Simulation summary

Nb substituting for Zr (site 1 of 2) in Hf4Zr3Ti [Pmn21] (1 in 12) was studied in DFT-PBEsol, where its density of states within about 0.4 eV of the Fermi level equals 1.129 states/eV per atom.
Within DFT (LDA), a zinc-for-nickel substitution in Ni₄CuIn [F4̄3m] (1 in 16) (remark: not the ground state; doubtful) is found to have a density of states within about 0.4 eV of the Fermi level of 0.985 states/eV per atom.
Within OFR2, NbAl2W12 [I4/m] is found to have a density of states within about 0.4 eV of the Fermi level of 0.525 states/eV per atom.
RuIrO4 [I41md] was studied in DFT-PBEsol, where its density of states within about 0.4 eV of the Fermi level equals 0.484 states/eV per atom.
Hf₂TaSn₂Se₁₀ [C2/m] was studied in rVV10, where its density of states within about 0.4 eV of the Fermi level equals 0.280 states/eV per atom.
Sr₆NiPt [P312] was studied in vdW-DF3-opt1 (remark: doubtful: the average over energy may be far from the value at the Fermi level itself, and can even change the other way), where its density of states within about 0.4 eV of the Fermi level equals 0.631 states/eV per atom.
Pt₂Pd₈Bi [P1̄] was studied in DFT-PBEsol, where its density of states within about 0.4 eV of the Fermi level equals 1.222 states/eV per atom.
Al substituting for Fe in Fe2PtNi [I4/mmm] (1 in 16) was studied in DFT-PBEsol, where its density of states within about 0.4 eV of the Fermi level equals 0.788 states/eV per atom, its spin polarisation near the Fermi level equals -25.22 % and its largest spin moment on one atom equals 2.712 μB.